Relaxed structures from a DFT study of the etch step (*CH2)SiF2(CH3) + HF(g) + NH3(g) → *CH3 + NH3(g) + SiF3(CH3)(g) (HF breaking the last Si-C back bond, with NH3 as the proton's relay) on α-cristobalite SiO2(101) with 4.9 single silanols per nm²

They can include metastable forms, forms that only their symmetry keeps from distorting, and reference structures, such as a clean host or a free molecule. Many lattices were held, and may come from another functional. Learned potentials proposed many of the starting structures, and made any amorphous part.

A slab (2 C, 3 F, 24 H, 1 N, 63 O and 33 Si atoms), relaxed in r2SCAN+rVV10 with the first 40 atoms held:
126
Lattice="12.8567 0 0 -2.0524 12.6918 0 0 0 27.5" pbc="T T F"
H 7.08 2.814 6
H 3.353 5.987 6
H -0.375 9.16 6
H 8.755 12.333 6
H 1.73 0.184 6.474
H 10.859 3.357 6.474
H 7.132 6.53 6.474
H 3.405 9.703 6.474
O 5.86 1.102 7.332
O 2.133 4.275 7.332
O 11.262 7.448 7.332
O 7.535 10.621 7.332
Si 6.589 2.542 7.355
Si 2.862 5.715 7.355
Si -0.866 8.888 7.355
Si 8.264 12.061 7.355
Si 2.254 0.295 7.843
O 9.267 0.518 7.773
Si 11.383 3.467 7.843
O 5.539 3.691 7.773
Si 7.656 6.64 7.843
O 1.812 6.864 7.773
Si 3.929 9.813 7.843
O 10.941 10.037 7.773
O 0 2.816 7.898
O 9.129 5.989 7.898
O 5.402 9.162 7.898
O 1.675 12.335 7.898
Si 5.232 0.017 8.345
O 2.383 1.84 8.29
Si 1.505 3.19 8.345
O 11.512 5.013 8.29
Si 10.634 6.363 8.345
O 7.785 8.186 8.29
Si 6.907 9.536 8.345
O 4.058 11.358 8.29
O 7.806 2.577 8.414
O 4.078 5.75 8.414
O 0.351 8.923 8.414
O 9.481 12.096 8.414
Si 9.109 1.722 8.849
Si 1.652 8.063 8.834
O 10.409 2.68 8.865
Si 5.377 4.893 8.852
O 6.682 5.846 8.865
O 2.951 9.022 8.865
Si 10.779 11.236 8.855
O -0.774 12.192 8.865
O 5.23 0.625 9.843
O 1.522 3.85 9.82
O 10.686 6.998 9.826
O 6.901 10.181 9.828
O 1.472 7.381 10.283
O 10.582 10.653 10.348
O 8.94 1.161 10.351
O 5.181 4.329 10.356
Si 4.634 0.469 11.335
O 0.205 2.165 11.307
Si 0.911 3.617 11.291
O 9.192 5.383 11.257
Si 10.016 6.776 11.27
O 5.489 8.547 11.304
Si 6.281 9.959 11.302
O 1.721 11.803 11.451
O 9.024 8.002 11.589
O 3.673 1.732 11.652
O -0.144 4.792 11.653
O 5.278 11.162 11.695
Si 2.007 7.683 11.773
Si 9.477 1.388 11.863
Si 5.721 4.557 11.866
Si -1.729 10.835 11.867
O 2.165 9.264 11.97
O -0.265 10.183 12.028
O 10.95 0.768 12.065
O 7.17 3.876 12.061
O 3.448 7.002 12.059
O 5.888 6.123 12.227
O -1.596 12.4 12.245
O 9.579 2.954 12.255
O 5.847 0.504 12.405
Si 12.494 1.092 12.39
O 2.103 3.725 12.383
Si 8.703 4.302 12.364
O 11.169 6.756 12.409
Si 4.978 7.455 12.387
O 7.484 9.976 12.386
Si 1.275 10.554 12.38
Si -0.318 5.976 12.747
O 8.454 0.614 12.837
Si 3.405 2.851 12.787
O 0.939 6.992 12.778
Si 8.797 9.107 12.755
Si 5.107 12.326 12.821
O 4.676 3.857 12.893
O 10.092 10.069 12.854
O -0.212 1.709 13.885
O 8.94 4.893 13.861
O 5.145 8.009 13.895
O 1.529 10.874 13.939
H 8.753 5.825 14.03
H 0.688 1.781 14.23
O 3.016 2.221 14.228
O 8.53 8.333 14.165
O -0.329 5.4 14.274
H 2.85 5.851 14.275
H 4.322 8.387 14.314
H 1.931 10.12 14.424
H 11.842 4.764 14.506
H 7.608 8.351 14.455
C 4.89 11.713 14.54
H 7.003 2.447 14.569
H 4.136 10.917 14.579
H 3.624 1.605 14.666
F 2.864 8.686 14.857
H 5.842 11.287 14.882
H 2.566 7.411 15.025
H 1.425 6.017 15.074
N 2.417 6.275 15.095
F 4.862 0.617 15.547
H 8.372 1.872 15.519
C 7.284 1.978 15.517
Si 6.444 0.355 15.708
H 2.856 5.897 15.929
H 7.005 2.655 16.329
F 4.55 12.53 17.205

A slab (2 C, 2 F, 20 H, 63 O and 33 Si atoms), relaxed in r2SCAN+rVV10 with the first 40 atoms held:
120
Lattice="12.8567 0 0 -2.0524 12.6918 0 0 0 27.5" pbc="T T F"
H 7.08 2.814 6
H 3.353 5.987 6
H -0.375 9.16 6
H 8.755 12.333 6
H 1.73 0.184 6.474
H 10.859 3.357 6.474
H 7.132 6.53 6.474
H 3.405 9.703 6.474
O 5.86 1.102 7.332
O 2.133 4.275 7.332
O 11.262 7.448 7.332
O 7.535 10.621 7.332
Si 6.589 2.542 7.355
Si 2.862 5.715 7.355
Si -0.866 8.888 7.355
Si 8.264 12.061 7.355
Si 2.254 0.295 7.843
O 9.267 0.518 7.773
Si 11.383 3.467 7.843
O 5.539 3.691 7.773
Si 7.656 6.64 7.843
O 1.812 6.864 7.773
Si 3.929 9.813 7.843
O 10.941 10.037 7.773
O 0 2.816 7.898
O 9.129 5.989 7.898
O 5.402 9.162 7.898
O 1.675 12.335 7.898
Si 5.232 0.017 8.345
O 2.383 1.84 8.29
Si 1.505 3.19 8.345
O 11.512 5.013 8.29
Si 10.634 6.363 8.345
O 7.785 8.186 8.29
Si 6.907 9.536 8.345
O 4.058 11.358 8.29
O 7.806 2.577 8.414
O 4.078 5.75 8.414
O 0.351 8.923 8.414
O 9.481 12.096 8.414
Si 9.108 1.722 8.849
Si 5.376 4.891 8.85
Si 1.65 8.065 8.847
Si 10.777 11.237 8.849
O 10.409 2.679 8.865
O 6.679 5.847 8.867
O 2.955 9.02 8.868
O -0.772 12.188 8.868
O 5.261 0.646 9.832
O 1.525 3.84 9.821
O 10.689 6.996 9.825
O 6.908 10.162 9.837
O 8.938 1.15 10.348
O 5.168 4.302 10.341
O 1.454 7.477 10.338
O 10.55 10.643 10.334
Si 4.658 0.389 11.305
O 0.211 2.113 11.278
Si 0.926 3.565 11.292
O 9.243 5.335 11.255
Si 10.06 6.735 11.282
O 5.578 8.48 11.344
Si 6.327 9.916 11.321
O 1.858 11.644 11.297
O 9.044 7.941 11.625
O 3.62 1.567 11.675
O -0.127 4.73 11.672
O 5.296 11.089 11.728
Si -1.728 10.808 11.836
Si 9.488 1.347 11.859
Si 5.722 4.456 11.852
Si 1.988 7.645 11.853
O -0.258 10.145 11.933
O 10.957 0.712 12.041
O 7.199 3.824 11.992
O 3.462 6.998 12.015
O -1.581 12.362 12.241
O 9.597 2.907 12.273
Si 8.718 4.257 12.346
O 5.847 6.015 12.275
O 2.125 9.201 12.275
Si 1.252 10.562 12.331
O 5.852 0.433 12.396
Si 12.5 1.055 12.372
O 2.131 3.622 12.366
O 11.22 6.723 12.402
Si 4.99 7.381 12.366
O 7.537 9.951 12.394
O 8.464 0.566 12.83
Si 3.404 2.727 12.79
Si -0.307 5.882 12.806
O 0.97 6.875 12.836
Si 8.84 9.068 12.769
Si 5.12 12.278 12.827
O 4.724 3.67 12.854
O 10.141 10.023 12.853
O 1.364 11.262 13.792
O -0.232 1.668 13.866
O 8.899 4.847 13.85
O 5.169 8.031 13.857
H 8.767 5.789 14.01
H 0.659 1.826 14.209
O 3.014 2.112 14.234
O 8.583 8.328 14.199
O -0.436 5.274 14.295
H 6.791 2.4 14.489
H 11.699 4.661 14.463
H 7.672 8.38 14.508
H 4.757 7.563 14.588
H 0.98 10.83 14.559
H 4.142 10.88 14.569
C 4.891 11.682 14.551
H 3.593 1.463 14.658
H 5.839 11.258 14.904
C 7.116 1.995 15.452
H 8.208 1.984 15.454
F 4.811 0.445 15.64
Si 6.416 0.32 15.716
H 6.778 2.677 16.238
F 4.646 12.535 17.209

A slab (2 C, 3 F, 24 H, 1 N, 63 O and 33 Si atoms), relaxed in r2SCAN+rVV10 with the first 40 atoms held:
126
Lattice="12.8567 0 0 -2.0524 12.6918 0 0 0 27.5" pbc="T T F"
H 7.08 2.814 6
H 3.353 5.987 6
H -0.375 9.16 6
H 8.755 12.333 6
H 1.73 0.184 6.474
H 10.859 3.357 6.474
H 7.132 6.53 6.474
H 3.405 9.703 6.474
O 5.86 1.102 7.332
O 2.133 4.275 7.332
O 11.262 7.448 7.332
O 7.535 10.621 7.332
Si 6.589 2.542 7.355
Si 2.862 5.715 7.355
Si -0.866 8.888 7.355
Si 8.264 12.061 7.355
Si 2.254 0.295 7.843
O 9.267 0.518 7.773
Si 11.383 3.467 7.843
O 5.539 3.691 7.773
Si 7.656 6.64 7.843
O 1.812 6.864 7.773
Si 3.929 9.813 7.843
O 10.941 10.037 7.773
O 0 2.816 7.898
O 9.129 5.989 7.898
O 5.402 9.162 7.898
O 1.675 12.335 7.898
Si 5.232 0.017 8.345
O 2.383 1.84 8.29
Si 1.505 3.19 8.345
O 11.512 5.013 8.29
Si 10.634 6.363 8.345
O 7.785 8.186 8.29
Si 6.907 9.536 8.345
O 4.058 11.358 8.29
O 7.806 2.577 8.414
O 4.078 5.75 8.414
O 0.351 8.923 8.414
O 9.481 12.096 8.414
Si 9.107 1.721 8.85
Si 10.775 11.237 8.844
O 10.41 2.677 8.864
Si 5.376 4.891 8.851
O 6.681 5.846 8.866
Si 1.654 8.065 8.851
O 2.952 9.027 8.867
O -0.772 12.186 8.87
O 5.253 0.622 9.846
O 1.533 3.836 9.822
O 10.653 7.011 9.819
O 6.938 10.197 9.817
O 8.934 1.144 10.344
O 5.168 4.298 10.338
O 10.541 10.636 10.328
O 1.494 7.48 10.35
Si 4.669 0.431 11.335
Si 0.968 3.61 11.313
Si 10.085 6.783 11.307
O 5.612 8.504 11.287
Si 6.346 9.942 11.291
O 0.237 2.17 11.361
O 9.354 5.352 11.387
O 1.794 11.732 11.415
O 3.682 1.652 11.693
O -0.05 4.808 11.679
O 9.05 7.969 11.67
O 5.305 11.115 11.678
Si 9.507 1.357 11.847
Si 5.78 4.493 11.827
Si -1.728 10.831 11.816
O 7.243 3.827 11.916
Si 2.054 7.699 11.855
O -0.274 10.129 11.938
O 10.974 0.701 11.995
O 3.524 7.074 12.049
O 5.923 6.058 12.188
O 2.155 9.269 12.23
O -1.56 12.383 12.199
O 9.629 2.908 12.255
O 11.327 6.882 12.34
O 5.864 0.424 12.429
Si 12.498 1.062 12.386
O 2.186 3.698 12.368
Si 8.733 4.25 12.407
Si 5.071 7.417 12.366
O 7.552 10.014 12.369
Si 1.219 10.576 12.379
O 8.486 0.577 12.828
Si 3.466 2.819 12.802
Si -0.265 5.963 12.786
Si 8.816 9.108 12.797
Si 5.158 12.274 12.806
O 4.79 3.746 12.87
O 1.02 6.965 12.866
O 10.158 10.05 12.872
O 12.562 1.575 13.916
O 8.653 4.772 13.92
O 5.219 8.008 13.869
O 1.109 11.009 13.94
H -1.418 9.212 14.149
H 6.116 8.058 14.23
O 8.47 8.491 14.245
H 0.548 1.887 14.267
O 3.068 2.212 14.251
O -0.519 5.376 14.262
H 9.24 5.446 14.323
H 1.701 11.652 14.347
H -0.121 8.2 14.405
H 6.73 2.324 14.539
H 4.334 10.724 14.526
C 4.976 11.615 14.519
H 9.03 7.751 14.598
H 3.686 1.637 14.716
H 11.49 5.642 14.674
N -0.991 8.551 14.811
H 5.967 11.294 14.866
F 10.152 6.682 15.029
H 11.161 7.731 14.964
F 4.743 0.221 15.381
C 6.984 1.897 15.514
H 8.074 1.927 15.604
Si 6.352 0.186 15.667
H -0.784 9.034 15.681
H 6.563 2.545 16.287
F 4.385 12.379 17.174

A slab (2 C, 2 F, 20 H, 63 O and 33 Si atoms), relaxed in r2SCAN+rVV10 with the first 40 atoms held:
120
Lattice="12.8567 0 0 -2.0524 12.6918 0 0 0 27.5" pbc="T T F"
H 7.08 2.814 6
H 3.353 5.987 6
H -0.375 9.16 6
H 8.755 12.333 6
H 1.73 0.184 6.474
H 10.859 3.357 6.474
H 7.132 6.53 6.474
H 3.405 9.703 6.474
O 5.86 1.102 7.332
O 2.133 4.275 7.332
O 11.262 7.448 7.332
O 7.535 10.621 7.332
Si 6.589 2.542 7.355
Si 2.862 5.715 7.355
Si -0.866 8.888 7.355
Si 8.264 12.061 7.355
Si 2.254 0.295 7.843
O 9.267 0.518 7.773
Si 11.383 3.467 7.843
O 5.539 3.691 7.773
Si 7.656 6.64 7.843
O 1.812 6.864 7.773
Si 3.929 9.813 7.843
O 10.941 10.037 7.773
O 0 2.816 7.898
O 9.129 5.989 7.898
O 5.402 9.162 7.898
O 1.675 12.335 7.898
Si 5.232 0.017 8.345
O 2.383 1.84 8.29
Si 1.505 3.19 8.345
O 11.512 5.013 8.29
Si 10.634 6.363 8.345
O 7.785 8.186 8.29
Si 6.907 9.536 8.345
O 4.058 11.358 8.29
O 7.806 2.577 8.414
O 4.078 5.75 8.414
O 0.351 8.923 8.414
O 9.481 12.096 8.414
Si 9.11 1.722 8.844
Si 10.775 11.236 8.849
O 10.409 2.68 8.865
Si 5.379 4.892 8.853
O 6.68 5.849 8.865
Si 1.65 8.065 8.856
O 2.953 9.022 8.866
O -0.772 12.187 8.868
O 5.238 0.619 9.849
O 1.54 3.844 9.816
O 10.667 7.015 9.819
O 6.913 10.175 9.829
O 8.947 1.136 10.339
O 5.21 4.297 10.348
O 10.517 10.656 10.331
O 1.459 7.487 10.353
O 0.162 2.129 11.231
O 9.203 5.357 11.221
Si 4.618 0.394 11.322
Si 0.892 3.573 11.263
Si 10.002 6.765 11.261
O 5.485 8.526 11.283
Si 6.276 9.937 11.29
O 1.785 11.673 11.372
O -0.162 4.747 11.609
O 8.988 7.969 11.61
O 3.615 1.612 11.677
O 5.277 11.151 11.664
Si 9.473 1.376 11.85
Si 11.071 10.824 11.842
Si 5.71 4.522 11.874
Si 1.948 7.67 11.889
O -0.33 10.142 11.937
O 10.934 0.745 12.099
O 7.178 3.898 12.132
O 3.424 7.054 12.1
O 9.593 2.945 12.204
O 5.827 6.091 12.223
O -1.611 12.383 12.231
O 2.053 9.228 12.302
O 5.798 0.422 12.439
Si 12.489 1.082 12.358
O 2.064 3.628 12.376
Si 8.725 4.297 12.356
O 11.165 6.761 12.386
Si 4.961 7.447 12.382
O 7.455 9.961 12.398
Si 1.158 10.573 12.392
Si -0.38 5.886 12.744
O 8.417 0.635 12.819
Si 3.378 2.779 12.78
O 4.673 3.749 12.849
O 0.907 6.859 12.831
Si 8.765 9.088 12.761
O 10.045 10.073 12.844
Si 5.111 12.298 12.802
O -0.144 1.747 13.829
O 8.957 4.95 13.832
O 5.125 8.059 13.876
O 1.056 11.136 13.901
H 9.875 4.938 14.145
H 0.759 1.7 14.177
O 2.994 2.164 14.233
O -0.758 5.181 14.166
H 6.028 8.146 14.21
O 8.41 8.38 14.183
H 1.749 11.649 14.327
H -0.327 4.345 14.378
H 8.805 7.521 14.369
H 6.66 2.344 14.514
H 4.33 10.747 14.544
C 4.96 11.646 14.52
H 3.607 1.567 14.68
H 5.96 11.341 14.855
F 4.723 0.228 15.419
C 6.92 1.94 15.498
H 8.006 1.999 15.599
Si 6.333 0.213 15.674
H 6.472 2.583 16.261
F 4.418 12.423 17.18
